## Mn2Ga5 [P4/mbm], Mn-site Mo, 1 in 12
DFT (r2SCAN) results
substitution energy: -0.2 eV

## Mg3V2O8 [Cmce], Mg-site As (site 1 of 2), 1 in 6
DFT (PBEsol) results
substitution energy: 5.6 eV

## Y2Ir3Ga [P63/mmc], Ga-site Zn, 1 in 6
r²SCAN+SOC results
substitution energy: 0.7 eV

## Pt2In3 [P-3m1], In-site Be (11-fold site), 1 in 18
DFT (PBEsol) results
remark: doubtful
substitution energy: 0.8 eV

## Rh2Al5 [P63/mmc], Zn substituting for Al (next to 8 Al and 4 Rh), 1 in 20
DFT (r2SCAN) results
substitution energy: 0.6 eV

## Pt2Si3 [P63/mmc], Si-site Rh (6-fold site), 1 in 18
PET-MAD-S 1.6 (machine-learned potential) results
substitution energy: 0.1 eV

## MoNi2Si2 [P4/mbm], Si-site Zn, 1 in 12
PET-OMat-S (machine-learned potential) results
substitution energy: 0.8 eV

## Ta8Pt [Fmmm], Ta-site W (next to 8 Ta), 1 in 32
r²SCAN+D3(BJ) results
remark: doubtful: it includes the strain energy of another functional's geometry
substitution energy: -0.2 eV